DFT results

r²SCAN+rVV10 run on CSi3 (space group C2) (remark: doubtful: it includes the strain energy of another functional's geometry) finished: enthalpy of formation = 0.4 eV/atom
PBE+U run on CdEu2Si3 (space group Fddd) finished: enthalpy of formation = -0.4 eV/atom
MACE-MPA-0 (machine-learned potential) run on NiZrHf2Si4 (space group Pm) finished: enthalpy of formation = -0.6 eV/atom
MACE-MPA-0+D3(BJ) (machine-learned potential) run on HfCe3O8 (space group P4/mmm) finished: enthalpy of formation = -3.7 eV/atom
PBEsol run on NiCo3Si8 (space group Pm-3m) finished: enthalpy of formation = -0.6 eV/atom
PBE run on Ge2SiN4 (space group Cc) (remark: doubtful) finished: enthalpy of formation = -0.2 eV/atom
RPBE run on AlScInN3 (space group P2_1) (remark: doubtful: it includes the strain energy of another functional's geometry) finished: enthalpy of formation = -0.8 eV/atom
LDA run on Ge2V2Te5 (space group P-3m1) (remark: doubtful: it includes the strain energy of another functional's geometry) finished: enthalpy of formation = 0.0 eV/atom
LDA run on ordered Si0.5Sn0.5 (space group P6_3mc) finished: enthalpy of formation = 0.1 eV/atom
PBE run on MgCdSSe (space group P3m1) finished: enthalpy of formation = -1.0 eV/atom
rev-vdW-DF2 run on PtMoS4 (space group P-6m2) finished: enthalpy of formation = -0.4 eV/atom
LDA run on LiAsO2 (lithium metaarsenite) (space group R-3m) finished: enthalpy of formation = -1.5 eV/atom
WC run on fluorite titanium(IV) oxide (remark: doubtful: it includes the strain energy of another functional's geometry) finished: enthalpy of formation = -2.9 eV/atom; vs experiment: TiO2 (phase not stated): formation enthalpy -944.7 kJ/mol, or -3.264 eV/atom (298 K)
PBEsol run on Ge2ZrTiO6 (space group I4mm) finished: enthalpy of formation = -2.3 eV/atom
SevenNet-0 (machine-learned potential) run on PbNi4CaSi2 (space group P-6m2) finished: enthalpy of formation = -0.4 eV/atom
TPSS run on MoW2Ta2N5 (space group P3m1) (remark: doubtful: it includes the strain energy of another functional's geometry) finished: enthalpy of formation = -0.6 eV/atom
vdW-DF2 run on MgHgSe2 (space group P3m1) finished: enthalpy of formation = -0.8 eV/atom
MACE-MPA-0 (machine-learned potential) run on NiCo2Fe (space group P4/mmm) finished: enthalpy of formation = 0.0 eV/atom
revPBE run on TiSnPb2O6 (space group P4/mmm) (remark: doubtful: it includes the strain energy of another functional's geometry) finished: enthalpy of formation = -1.6 eV/atom
r²SCAN run on W2ScNaO8 (space group I-4) finished: enthalpy of formation = -2.6 eV/atom
r²SCAN run on Ti3NbO8 (space group Cm) finished: enthalpy of formation = -3.2 eV/atom
PBEsol run on Zn2SSe (space group R-3m) finished: enthalpy of formation = -0.5 eV/atom
r²SCAN run on PbAl2ZrO6 (space group P4/mmm) finished: enthalpy of formation = -2.8 eV/atom
r²SCAN run on MoTaC2 (space group P4/mmm) (remark: doubtful: it includes the strain energy of another functional's geometry) finished: enthalpy of formation = -0.3 eV/atom